First-principles data

formula & system & method & S-H distance (breaking bond) [Å] & Mayer bond order for the S-H bond being cleaved & bond-forming Ru···S distance [Å] & Mayer bond order between the bond-forming Ru and S atoms & bond-forming Ru···H distance [Å] & Mayer bond order between the bond-forming Ru and H atoms \\
\hline
transition state of the gas-phase oxidative addition Ru(PhEt) + H2S → RuH(PhEt)(SH) & triplet path; PhEt: ethylbenzene & ωB97X-D3(BJ) & 1.38 & 0.86 & 2.41 & 0.55 & 2.21 & 0.11 \\